Mg3Rh2Pd2Pb (space group P4/mmm); r2SCAN meta-GGA; volume per atom: 16 Å³ per atom
rhombohedral AlZn (space group R3̄m, #166); r2SCAN meta-GGA; magnetization M: 0.0 Bohr magnetons per atom
orthorhombic N₁₃Ta₈ (space group Pmm2, #25), without spin polarization; r2SCAN meta-GGA; density: 9.92 g/cm^3; cohesive energy Ec: 7.23 eV/atom; DOS at the Fermi level: 0.11 per eV per atom
NiIrP6 (space group Pn-3), (100) surface; r2SCAN meta-GGA; surface formation energy: 1.1 J/m^2